Relaxed structures from a DFT study of these cases:
- tricarbonyl(2,3-dimethylbutadiene)ruthenium adsorbed on Si0.5Ge0.5(100)-(2×1), with one H on each dimer atom
- the reaction Ge-H* + Ru(dmbd)(CO)3 → Ge-Ru(CO)3(dmbd·H)* (Ru(dmbd)(CO)3 = tricarbonyl(2,3-dimethylbutadiene)ruthenium) on Si0.5Ge0.5(100)-(2×1), with one H on each dimer atom
- the reaction Si-H* + Ru(dmbd)(CO)3 → Si-Ru(CO)3(dmbd·H)* (Ru(dmbd)(CO)3 = tricarbonyl(2,3-dimethylbutadiene)ruthenium) on Si0.5Ge0.5(100)-(2×1), with one H on each dimer atom
- the reaction Ru(dmbd)(CO)3 → Ru(dmbd)(CO)2* + CO (Ru(dmbd)(CO)3 = tricarbonyl(2,3-dimethylbutadiene)ruthenium) on Si0.5Ge0.5(100)-(2×1), with one H on each dimer atom

They can include metastable forms and reference structures, such as a clean host or a free molecule. Learned potentials proposed many of the starting structures, and made any amorphous part.

A slab (C8Ge28H34O2RuSi28), relaxed in r2SCAN+rVV10 with the first 32 atoms held:
101
Lattice="11.0667 0 0 0 11.0667 0 0 0 32.5" pbc="T T F"
H 3.598 0.842 6.015
H 9.121 0.841 6.005
H 4.704 1.916 6.021
H 10.257 1.954 6.036
H 0.807 3.582 6.037
H 6.372 3.599 6.017
H 1.93 4.685 6.029
H 7.483 4.721 6.046
H 9.133 6.326 6.044
H 3.584 6.371 6
H 4.724 7.489 6.036
H 10.237 7.505 6.044
H 0.831 9.102 6.049
H 6.342 9.119 6.042
H 1.928 10.234 6.017
H 7.467 10.225 6.018
Ge 2.767 0 6.959
Ge 8.3 0 6.959
Si 0 2.767 6.959
Ge 5.533 2.767 6.959
Ge 2.767 5.533 6.959
Si 8.3 5.533 6.959
Si 0 8.3 6.959
Si 5.533 8.3 6.959
Si 1.383 1.383 8.343
Ge 6.917 1.383 8.343
Si 4.15 4.15 8.343
Ge 9.683 4.15 8.343
Si 1.383 6.917 8.343
Si 6.917 6.917 8.343
Ge 4.15 9.683 8.343
Ge 9.683 9.683 8.343
Si 2.725 2.807 9.675
Si 0.053 5.509 9.7
Ge 5.533 5.534 9.723
Ge 2.753 8.282 9.746
Si 8.257 8.303 9.686
Si 5.548 11.045 9.711
Ge 11.064 0.048 9.761
Ge 8.333 2.742 9.788
Ge 4.119 1.382 10.981
Ge 9.663 6.893 10.976
Si 1.372 4.131 11.137
Si 6.931 4.161 11.063
Si 1.398 9.713 11.062
Si 9.718 1.402 11.231
Ge 4.159 6.916 11.225
Ge 6.901 9.664 11.165
Ge 11.054 8.315 12.344
Si 2.77 0.009 12.368
Ge 5.537 2.761 12.365
Si 8.278 5.544 12.355
Si 0.044 2.768 12.584
Ge 2.739 5.48 12.627
Si 5.532 8.306 12.641
Ge 8.334 11.06 12.623
Si 1.471 1.314 13.846
Ge 9.633 4.238 13.848
Si 6.981 6.833 13.842
Si 4.083 9.785 13.838
Ge 6.827 1.426 13.936
Ge 1.287 6.988 13.919
Si 9.77 9.598 13.876
Ge 4.216 4.029 13.953
Si 0.499 10.586 15.013
Si 4.984 0.466 15.117
Si 6.062 5.057 15.098
Si 10.516 6.062 15.12
Ge 8.79 7.788 15.106
Ge 2.257 8.886 15.108
Ge 7.782 3.316 15.152
Ge 3.224 2.188 15.284
H 0.123 10.976 16.398
H 5.363 0.016 16.49
H 5.738 5.464 16.5
H 10.843 5.68 16.528
H 8.379 8.168 16.539
H 8.204 2.985 16.595
O 2.776 5.642 16.555
H 2.631 8.577 16.568
C 2.767 4.58 16.982
H 10.939 2.267 17.098
H 2.837 1.19 17.469
Ru 2.767 2.807 17.737
C 0.48 2.763 17.846
H 0.255 3.811 17.989
C 4.601 2.634 18.081
H 10.968 0.222 18.302
O 5.716 2.511 18.326
C 0.995 1.97 18.896
C 0.567 0.547 19.097
H 1.401 10.918 19.162
H 1.498 4.626 19.346
C 2.284 3.92 19.584
C 1.979 2.544 19.773
H 0.013 0.492 20.04
H 3.108 4.334 20.154
H 2.861 0.718 20.532
C 2.652 1.739 20.845
H 3.592 2.209 21.136
H 2.015 1.695 21.734
